First-principles data

formula & symmetry & functional & mean electron mass [m_e] \\
\hline
Bi2TiO5 & Cmc2_1 & r2SCAN meta-GGA & 0.59 \\
SrBiSe2F & P4/nmm & r2SCAN+rVV10 & 0.18 \\
C7H3Br2NO & P-1 & r2SCAN+rVV10 & 6.60 \\
Ra2CuO2Br & R-3m & r2SCAN+rVV10 & 0.52 \\
RbNbCl6 & R-3 & r2SCAN+rVV10 & 3.80 \\
CuC4N2H4Cl2 & C2/m & r2SCAN+rVV10 & 7.90 \\
NH4V3O8 & P21/m & r2SCAN+rVV10 & 3.10 \\
C7H4N3OTl & P-1 & r2SCAN+rVV10 & 2.60 \\
HgCdBr3 & C2/m & r2SCAN+rVV10 & 1.80 \\
TiWO4 & P2/m & r2SCAN+U & 2.80 \\
Fr2MnCl5 & I4mm & r2SCAN+U+rVV10 & 3.90 \\
TaO2I & Cmcm & r2SCAN+rVV10 & 0.49 \\
MnC6O6N2H6S2F6 & P-1 & r2SCAN+U+rVV10 & 7.60 \\
Li3Fe2HP4O14 & P-1 & r2SCAN+U & 29.00 \\
RbIrS2 & R-3m & r2SCAN meta-GGA & 0.42 \\
Li-aegirine (LiFeSi2O6) & C2/c & r2SCAN+U & 26.00 \\